DFT results

HSE06 run on Ta8PdPt (P-1) finished: volume per atom = 17.4 Å^3/atom